First-principles data

With r2SCAN, we obtain for tetragonal GeN2Sr2 [P42/mbc] a mean on site force constant (Sr) of 106 N/m, a mean on site force constant (Ge) of 228 N/m and a mean on site force constant (N) of 150 N/m.
Calculations on trigonal CoH6LiRb2 [P-3m1] with r2SCAN yield a mean on site force constant (Rb) of 32 N/m, a mean on site force constant (Li) of 72 N/m, a mean on site force constant (Co) of 452 N/m and a mean on site force constant (H) of 79 N/m.
Calculations on Cd2ZnTe3 [Cc] with r²SCAN+rVV10 yield a mean on site force constant (Cd) of 78 N/m, a mean on site force constant (Zn) of 82 N/m and a mean on site force constant (Te) of 112 N/m.
Calculations on rhombohedral CeLa3Rb4Se8 [R-3m] with r²SCAN+rVV10 yield a mean on site force constant (Rb) of 33 N/m, a mean on site force constant (La) of 113 N/m, a mean on site force constant (Ce) of 112 N/m and a mean on site force constant (Se) of 72 N/m.
With r²SCAN+rVV10, we obtain for VWSe2S2 [P-6m2] a mean on site force constant (V) of 241 N/m, a mean on site force constant (W) of 408 N/m, a mean on site force constant (Se) of 155 N/m and a mean on site force constant (S) of 214 N/m.
Calculations on cubic Ho2MgSe4 [Fd-3m] with r²SCAN+rVV10 yield a mean on site force constant (Ho) of 131 N/m, a mean on site force constant (Mg) of 80 N/m and a mean on site force constant (Se) of 103 N/m.
With r²SCAN+U, we obtain for trigonal BaFeO6Rh [P312] a mean on site force constant (Ba) of 76 N/m, a mean on site force constant (Fe) of 420 N/m, a mean on site force constant (Rh) of 582 N/m and a mean on site force constant (O) of 193 N/m.
Calculations on GaGeTe [R-3m] with r²SCAN+rVV10 yield a mean on site force constant (Ga) of 137 N/m, a mean on site force constant (Ge) of 182 N/m and a mean on site force constant (Te) of 113 N/m.
Calculations on tetragonal silver tetrafluoroaurate (AgAuF4) [I4/mcm] with r2SCAN yield a mean on site force constant (Ag) of 56 N/m, a mean on site force constant (Au) of 531 N/m and a mean on site force constant (F) of 127 N/m.
Calculations on CoPt3O6 [Cmmm] with r²SCAN+U yield a mean on site force constant (Co) of 113 N/m, a mean on site force constant (Pt) of 596 N/m and a mean on site force constant (O) of 290 N/m.
Calculations on monoclinic BiTe3Y [P21/m] with r²SCAN+rVV10 yield a mean on site force constant (Y) of 97 N/m, a mean on site force constant (Bi) of 79 N/m and a mean on site force constant (Te) of 75 N/m.
Calculations on orthorhombic ordered Zr0.25Ti0.75N [Cmmm] with r2SCAN yield a mean on site force constant (Zr) of 296 N/m, a mean on site force constant (Ti) of 165 N/m and a mean on site force constant (N) of 221 N/m.
Calculations on monoclinic AsB3O6 [C2] with r2SCAN yield a mean on site force constant (B) of 606 N/m, a mean on site force constant (As) of 348 N/m and a mean on site force constant (O) of 421 N/m.
With r²SCAN+rVV10, we obtain for InGa3Se4 [P63mc] a mean on site force constant (In) of 152 N/m, a mean on site force constant (Ga) of 144 N/m and a mean on site force constant (Se) of 125 N/m.
With r2SCAN, we obtain for orthorhombic F7RhZn [Imma] a mean on site force constant (Zn) of 185 N/m, a mean on site force constant (Rh) of 865 N/m and a mean on site force constant (F) of 155 N/m.
Calculations on zircon-type dysprosium vanadate with r2SCAN yield a mean on site force constant (Dy) of 216 N/m, a mean on site force constant (V) of 822 N/m and a mean on site force constant (O) of 249 N/m.